DFT results

At the HSE06 level, MnPd4Al5 (No. 123) (remark: doubtful: it includes the strain energy of another functional's geometry) shows a formation energy of -0.81 eV per atom.

According to MS0, the Te_Sb^0 defect in SbTe5 (No. 10) (48-atom supercell, Sb-rich conditions) (remark: doubtful: it includes the strain energy of another functional's geometry) has a formation energy of 0.18 eV.